We ran transition-state theory on r2SCAN+rVV10 on the reaction Zn-O + NH3 → Zn-NH2 + H-O of one molecule with one Zn-O bond in InGaZnO4 with an amorphous structure (at one 1.95 Å bond picked for a low transition state and for a low product, with the attacked Zn bonded to 4 O, and the leaving O to 2 Zn, 1 Ga and 1 In at angles of 90°, 104° and 157° to the bond) (remark: not checked against measurements; a learned potential made the glass; other bonds change too; may be several orders of magnitude too high; the search is unsure in glasses with a metal; includes the molecule's move from another atom, where it may react more easily; rough, as the saddle's unstable mode wasn't resolved; the attacked bond doesn't fully break; a higher saddle may lie on the way; no tunnelling or back reaction) and found that its log₁₀ k (k in s⁻¹, from the reactant complex, 25 °C) is -0.6.